First-principles data

GW (G0W0@r²SCAN) predicts that rhombohedral SnCaSe2 [R-3m, #166] has a calculated energy band gap of 1.63 eV.